Calculated properties

[r²SCAN] monoclinic Ge2 Rh1 [C2/m]: formation energy = -0.31 eV per atom
[r²SCAN] rhombohedral Na3 Pt2 [R-3c]: formation energy = -0.23 eV per atom
[PBEsol] cubic N4 Sc1 Ti3 [Pm-3m]: formation energy = -1.93 eV per atom
[r2SCAN+U] tetragonal Ir2 Mo1 O6 [P42/mnm]: formation energy = -1.37 eV per atom
[r2SCANh] monoclinic Bi1 F12 Na2 O3 Ta1 Ti2 [Cc]: formation energy = -3.29 eV per atom
[r²SCAN] orthorhombic B4 Np1 O16 Ta3 [C222]: formation energy = -2.89 eV per atom
[r²SCAN] tetragonal As4 Se1 Y5 [I4/m]: formation energy = -1.91 eV per atom
[r²SCAN] SmSbS3 [P21/c]: formation energy = -1.28 eV per atom
[r2SCAN+rVV10] tetragonal Hg1 Se4 Si1 Zn1 [I-4]: formation energy = -0.52 eV per atom
[HSE06+D3] Ba2MgCd3As4 [P-4m2]: formation energy = -0.83 eV per atom
[r²SCAN] monoclinic Ag1 Rb3 [P21/m]: formation energy = 0.04 eV per atom
[r²SCAN] orthorhombic Ca4 N5 Sc3 [Immm]: formation energy = -1.41 eV per atom